- CaMg4Au2 [P42/mnm]: PBEsol (remark: without LO-TO splitting) top zone-centre optical mode 314 cm⁻¹
- GaAgScLa [No. 216]: PET-MAD-S 1.6 (machine-learned potential) (remark: without LO-TO splitting) top zone-centre optical mode 134 cm⁻¹
- FePt2Ni [I-4m2]: EAM (force field) (remark: without LO-TO splitting) top zone-centre optical mode 229 cm⁻¹
- SnCuSbSe3 [No. 11]: PBEsol (remark: without LO-TO splitting) top zone-centre optical mode 175 cm⁻¹
- SrBaLi2Sb2 [No. 164]: PET-MAD-S 1.6+D3(BJ) (machine-learned potential) (remark: without LO-TO splitting) top zone-centre optical mode 349 cm⁻¹
- Zn3Au4Y [No. 166]: PBEsol (remark: without LO-TO splitting) top zone-centre optical mode 184 cm⁻¹
- AgAu2RhSc4 [No. 166]: SevenNet-0 (machine-learned potential) (remark: without LO-TO splitting) top zone-centre optical mode 180 cm⁻¹
- InSbSSe2 [No. 156]: rVV10 (remark: without LO-TO splitting) top zone-centre optical mode 207 cm⁻¹
- ordered InAs0.2Sb0.8 [No. 44]: PET-OMat-S+D3(BJ) (machine-learned potential) (remark: without LO-TO splitting) top zone-centre optical mode 205 cm⁻¹
- Ta7Ni6 [R-3m]: EAM (force field) (remark: without LO-TO splitting) top zone-centre optical mode 337 cm⁻¹
- W2Ta2C3Si [No. 12]: PBEsol (remark: without LO-TO splitting) top zone-centre optical mode 682 cm⁻¹
- Ga2Co5Mn [No. 139]: r2SCAN (remark: without LO-TO splitting) top zone-centre optical mode 296 cm⁻¹